First-principles data

TiO2(101) (anatase, clean surface), surface Ti atom (bonded to 5 O, and to F of the adsorbate; 0.8 Å below the adsorbate-free surface's top heavy atom; one of 2 alike) beside intact adsorbed hexafluorobutadiene, surface coverage 0.86 nm⁻²; r2SCAN on r2SCAN+rVV10 geometries (remark: at best metastable, as a reacted form is lower; less sure, as electrons probably drifted into a level that the hole pulls down); final-state Bader charge of Ti, including the core-hole charge 2.08 e